Simulation summary

| crystal | symmetry | system | theory | remark | result |
|---|---|---|---|---|---|
| tetragonal MgMn₅O₈ | I4̄m2 | - | r2SCAN+U | - | cv at 298 K 0.619 J g⁻¹ K⁻¹ |
| tetragonal Cu₂NiO₄ | I4₁/a | - | r2SCAN+U | - | rate of change of the top mode's frequency with pressure 4.5 cm-1/GPa; Grüneisen parameter γi of the highest-wavenumber mode 0.98; minimum mode Grüneisen parameter γ_min (ω ≥ 50 cm-1) 0.12; bulk modulus of elasticity 148 GPa |
| rhombohedral ordered Mg₀.₈Hg₀.₂S | R3m | free carriers (electrons) | HSE06 + spin-orbit coupling | - | largest ratio of power factor to scattering time at room temperature 2.3 ×10¹⁰ W/(m K² s); largest ratio of power factor to scattering time at 600 K 5.7 ×10¹⁰ W/(m K² s); largest ratio of power factor to scattering time at 900 K 8.6 ×10¹⁰ W/(m K² s) |
| tetragonal CuGaMg₂Se₄ | I4̄2m | - | r²SCAN | - | mean on-site force constant Φii of Cu 49 N/m; mean on-site force constant Φii of Mg 102 N/m; mean on-site force constant Φii of Ga 150 N/m; mean on-site force constant Φii of Se 128 N/m |
| orthorhombic Cu₂MoO₄ | Fddd | - | r2SCAN + spin-orbit coupling | - | intrinsic carrier concentration ni at T = 900 K 3.2e+16 per cm³ |
| hexagonal AlFeLa₃S₇ | P6₃ | - | r²SCAN | - | distance between the nearest aluminum and sulfur atoms 2.22 Å; distance between the nearest iron and sulfur atoms 2.52 Å; distance between the nearest lanthanum and sulfur atoms 2.88 Å |
| tetragonal NbO₈Rb₃ | I4̄2m | holes in the valence band | r2SCAN + spin-orbit coupling | The holes are so heavy that they may hop rather than move in bands, which the calculation assumes | thermopower S with 1e+18 carriers/cm³ at 600 K 798 μV K⁻¹; thermopower S with 1e+19 carriers/cm³ at 600 K 600 μV K⁻¹; thermopower S with 1e+20 carriers/cm³ at 600 K 401 μV K⁻¹; thermopower S with 1e+21 carriers/cm³ at 600 K 202 μV K⁻¹ |
| orthorhombic As₂O₅ | P2₁2₁2₁ | holes in the valence band | r2SCAN + spin-orbit coupling | The holes are so heavy that they may hop rather than move in bands, which the calculation assumes | thermopower S with 1e+18 carriers/cm³ at 600 K 800 μV K⁻¹; thermopower S with 1e+19 carriers/cm³ at 600 K 602 μV K⁻¹; thermopower S with 1e+20 carriers/cm³ at 600 K 403 μV K⁻¹; thermopower S with 1e+21 carriers/cm³ at 600 K 203 μV K⁻¹ |
| orthorhombic ordered Mg₀.₅Hg₀.₅Te | Pmn2₁ | - | r2SCAN+rVV10 | - | volume per atom 34.0 Å³/atom |
| rhombohedral Ca₂LaNbO₆ | R3 | - | r²SCAN | - | high-frequency dielectric constant ε∞ 4.15; ionic part of the relative permittivity 17.0; index of refraction (n) 2.04; birefringence 0.050; below-gap reflectance 0.117; electronic contribution to the polarizability 17.6 Å³ per formula unit |
| monoclinic Al₂CaO₄ | P2₁/m | holes in the valence band | HSE06 + spin-orbit coupling | - | thermopower S with 1e+18 carriers/cm³ at 600 K 661 μV K⁻¹; thermopower S with 1e+19 carriers/cm³ at 600 K 463 μV K⁻¹; thermopower S with 1e+20 carriers/cm³ at 600 K 266 μV K⁻¹; thermopower S with 1e+21 carriers/cm³ at 600 K 103 μV K⁻¹ |
| HfO2 | Pca21 | - | r²SCAN | - | rms displacement u_rms of Hf along [100] at T = 298 K 0.051 Å; root-mean-square displacement of hafnium atoms along b at 298 K 0.052 Å; √⟨u_c²⟩ of Hf at 298 K 0.053 Å; rms displacement u_rms of O along [100] at T = 298 K 0.066 Å; root-mean-square displacement of oxygen atoms along b at 298 K 0.067 Å; √⟨u_c²⟩ of O at 298 K 0.070 Å |
| rhombohedral Bi₂SnTe₄ | R3̄m | - | r2SCAN+rVV10 | - | √⟨u_c²⟩ of Bi at 298 K 0.133 Å; 298 K rms displacement ⟨u_⊥c²⟩^(1/2) of bismuth atoms 0.114 Å; √⟨u_c²⟩ of Sn at 298 K 0.131 Å; 298 K rms displacement ⟨u_⊥c²⟩^(1/2) of tin atoms 0.116 Å; √⟨u_c²⟩ of Te at 298 K 0.114 Å; 298 K rms displacement ⟨u_⊥c²⟩^(1/2) of tellurium atoms 0.102 Å |
| tetragonal F₆FeMg₂ | P4₂/mnm | - | r2SCAN+U and HSE06 | - | high-frequency dielectric constant ε∞ 2.07; ionic part of the relative permittivity 3.54; index of refraction (n) 1.44; birefringence 0.016; below-gap reflectance 0.032; electronic contribution to the polarizability 6.37 Å³ per formula unit |
| monoclinic ordered Sc₂Te₂.₅S₀.₅ | C2/m | - | r2SCAN+rVV10 | - | scandium phonon band centre 179 1/cm; tellurium phonon band centre 102 1/cm; sulfur phonon band centre 198 1/cm |
| antifluorite Li2Te | Fm-3m | - | r²SCAN | - | lattice vibrational free energy at 50 K 39 meV/atom; lattice vibrational free energy at 100 K 36 meV/atom; lattice vibrational free energy at 200 K 19 meV/atom; lattice vibrational free energy at 298 K -7 meV/atom; lattice vibrational free energy at 600 K -128 meV/atom; lattice vibrational free energy at 1000 K -348 meV/atom |